Compound; Space group; Case; Method; Remark; Result
Au8 Ni1; I4/mmm; (301) slab, slab: large; BEEF-vdW, on RPBE's structures; relaxed again to a volume 9% larger than its try's; "BEEF-vdW-computed energy of adsorption for COOH -0.35 eV; BEEF-vdW-computed energy of adsorption for HCOO -0.68 eV; BEEF-vdW adsorption energy of COOH relative to that of HCOO 0.34 eV"
Au; Fm-3m; (111) surface; BEEF-vdW, on RPBE's structures; -; "BEEF-vdW-computed energy of adsorption for COOH 0.09 eV; BEEF-vdW adsorption energy of COOH relative to that of HCOO 0.20 eV; BEEF-vdW-computed energy of adsorption for HCOO -0.11 eV"